DFT results

- C (Fd-3m), N on C's site next to Sn on C's site, charge -1, atom: Sn with 1 N at 1.84 Å and 8 C at 1.90 to 2.55 Å, part of the defect: HSE06 ΔSCF on r²SCAN geometries (remark: such values missed their lab check, which had only other elements; one k-point can split like atoms by about 0.3 eV) core-level Sn 3d binding-energy shift (relative to Sn on C's site at charge 0) -1.12 eV